| Compound | Symmetry | System | Theory | Remark | Result |
|---|---|---|---|---|---|
| cubic Y2O3 | Ia-3 | interstitial Mg | HSE06 hybrid DFT | further charges may be stable | ε(2+/+) − Ev 4.74 eV; Ec − ε(2+/+) 0.91 eV; ε(+/0) − Ev 5.20 eV; Ec − ε(+/0) 0.46 eV |
| 4H-SiC | P63mc | P on C's site next to interstitial N | HSE06 hybrid DFT | N_i can rearrange into a lower defect | binding energy (Fermi energy at the valence band edge, positive means attraction) -0.76 eV; binding energy (Fermi energy at mid-gap, positive means attraction) 0.07 eV; binding energy (Fermi energy at the conduction band edge, positive means attraction) 0.55 eV; binding energy (neutral defects, positive means attraction) 1.64 eV |
| chalcopyrite Ga0.5Al0.5As | - | H_i center, in the growth that favours it most | r²SCAN with HSE06 band edges | - | defect formation energy at mid-gap 1.91 eV |
| NaCdAs | No. 62 | Na_i center | HSE06 hybrid DFT | - | ε(+/0) − Ev 0.23 eV; Ec − ε(+/0) 0.00 eV |
| NbMo7 | No. 123 | (101) facet, top layer NbMo, then 2 Mo and, on the other side, top layer 2 Mo, then 2 Mo and 2 Mo | r2SCAN meta-GGA | - | avg. surface energy γs 3.23 J m-2; average of the principal surface stresses (mean of both faces, tension positive) 2.0 N/m |
| BaRu2Ge2 | Fddd | dilute As solute | r2SCAN meta-GGA | it replaces Ge; with a chemical potential of -1.17 eV for the replaced atom | solution energy referenced to the solute's elemental chemical potential -1.85 eV |
| Ba3SrTa2O9 | P-3m1 | (01-12) surface, ending in half a plane of O over Ta, from the bulk band edges | r2SCAN meta-GGA | - | ionisation energy 5.49 eV |
| Si2N2O | Cmc21 | N vacancy | HSE06 hybrid DFT | v_N(0) can rearrange into a lower defect; v_N can rearrange into a lower defect | net spin moment at charge 0 1 μB |
| 2H-tungsten(IV) selenide | - | Fe_W center, in the growth that favours it most | r²SCAN+rVV10 with HSE06 band edges | - | defect formation energy at mid-gap 1.84 eV |
| BaCa2MgSi2O8 | No. 147 | (01-11) facet, top layer half a layer of BaCa2, then O, from the bulk band edges | HSE06 hybrid DFT | - | electron affinity χ -1.79 eV |
| zinc gallium oxide (ZnGa2O4) | No. 74 | Si_Ga center, site 4e at 0 0.25 0.63 | HSE06 hybrid DFT | - | ε(+/0) − Ev 3.34 eV; Ec − ε(+/0) 0.03 eV |
| Ba2AsSe3Br | No. 62 | Br_Se center, site 8d at 0.21 0.0 0.42 | r²SCAN+rVV10 with HSE06 band edges | - | ε(+/0) − Ev 0.98 eV; Ec − ε(+/0) 1.61 eV; ε(0/-) − Ev 1.45 eV; Ec − ε(0/-) 1.15 eV |
| Ga2AlSb3 | No. 119 | self-trapped hole polaron | r²SCAN+rVV10 | no self-trapped carrier was found | self-trapping energy 0.00 eV |
| Cs2KRh(CN)6 | No. 14 | (001) facet, top layer N, then half a layer of Cs and C, from the bulk band edges | r2SCAN meta-GGA | - | ionisation energy 6.86 eV |
| Cu2MgSiTe3S | No. 8 | (001) facet, top layer half a layer of Cu, then 2 Te, from the bulk band edges | r²SCAN+rVV10 | - | electron affinity χ 3.54 eV |
| Bi4MgO8 | No. 2 | (010) facet, top layer half a layer of Bi, then O | r2SCAN meta-GGA | - | specific surface energy 0.59 J m-2 |
| magnesium germanium nitride (MgGeN2) | No. 8 | O_N center, site 2a at 0.44 0 0.8 | r²SCAN with HSE06 band edges | - | ε(+/0) − Ev 2.72 eV; Ec − ε(+/0) 0.04 eV |
| Ca2CrN3 | No. 2 | V_N^{×} center, site 2i at 0.31 0.9 0.49, N-rich | r2SCAN meta-GGA | - | E_form 2.74 eV |
| MgAl2SiN4 | No. 121 | V_Si center, in the growth that favours it most | r²SCAN with HSE06 band edges | further charges may be stable | defect formation energy at mid-gap 8.38 eV |
| α-P3N5 | C2/c | (110) surface, ending in half a plane of P2N4 over P | r2SCAN meta-GGA | - | calculated band gap at the surface 2.58 eV |
| BaAl2Sb2O7 | No. 155 | Al_Sb center, in the growth that favours it most | r²SCAN with HSE06 band edges | further charges may be stable | defect formation energy at mid-gap 1.63 eV |
| Be2GeSiAs4 | No. 82 | self-trapped hole polaron | r2SCAN meta-GGA | no self-trapped carrier was found | self-trapping energy 0.00 eV |
| Cu2ZnSnSe3S | No. 1 | V_Se center, site 1a at 0.91 0.85 0.25, in the growth that favours it most | r²SCAN with HSE06 band edges | further charges may be stable | defect formation energy at mid-gap 1.26 eV |
| olivine manganese(III) orthophosphate | - | (110) facet, top layer O, then O and P, from the bulk band edges | HSE06 hybrid DFT | - | ionisation energy 9.97 eV |
| zinc(II) bromide (ZnBr2) | No. 142 | Br_i center, in the growth that favours it most | r²SCAN+rVV10 with HSE06 band edges | - | formation energy (charge +1, Fermi level at VBM) 1.11 eV; formation energy (charge 0, Fermi level at VBM) 2.94 eV; formation energy (charge -1, Fermi level at VBM) 5.07 eV |
| kyawthuite (bismuth antimonate) | - | (100) facet, top layer half a layer of Bi, then O, from the bulk band edges | HSE06 hybrid DFT | - | ionisation energy 6.28 eV |
| La2Pd3AuSn2 | No. 156 | (10-11) facet, top layer Sn, then La and, on the other side, top layer La, then Pd | r2SCAN meta-GGA | - | avg. surface energy γs 1.12 J m-2; average of the principal surface stresses (mean of both faces, tension positive) 1.2 N/m |
| Sr2RuGa | No. 160 | - | r²SCAN+rVV10 | - | geometric thickness of one layer (without vdW radii) 4.04 Å; interlayer spacing in the crystal 8.18 Å; shortest interlayer contact 4.67 Å |
| Y5Al | No. 123 | (100) facet, top layer 3 Y, then Y2Al | r2SCAN meta-GGA | - | work function Φ 3.07 eV |
| Ca2(Se2O5)(SeO3) | P-1 | interstitial O | r²SCAN with HSE06 band edges | further charges may be stable | unpaired-spin count for q = 0 0.00; unpaired-spin count for q = -1 1; unpaired-spin count for q = -2 0.00 |
| Hf2GaC | No. 194 | - | r2SCAN meta-GGA | - | Hf–C nearest-neighbor distance 2.27 Å; Hf–Ga nearest-neighbor distance 2.93 Å |
| leiteite (zinc metaarsenite) | - | (001) facet, top layer O, then As2O | r²SCAN+rVV10 | - | cleavage energy 23.3 meV Å⁻²; half the trace of the surface stress tensor (tensile positive) -0.1 N/m |